{"formula": "O-site N near the a-Al2O3/a-InGa3Zn2O8 interface", "case": "interface 1, depth 6.3 Å into a-InGa3Zn2O8, CN(Ga) = 1, CN(In) = 2, CN(Zn) = 1", "xc": "HSE", "remark": "one site in one model; a metastable level; the glass itself may hold the carrier; includes a wider rearrangement of the stack; a lower state of another sort isn't counted; not converged with the cell's size; an unsure charge correction; this method missed its lab check; includes rebonding", "optical (vertical) transition level ε_opt(+5→+4) with respect to the valence band maximum of amorphous InGa3Zn2O8 [eV]": 2.91, "relaxation energy after the vertical transition from charge +5 to +4 [eV]": 0.67, "mass-weighted structural difference between the equilibrium geometries in charge states +5 and +4 [amu^½ Å]": 19.0}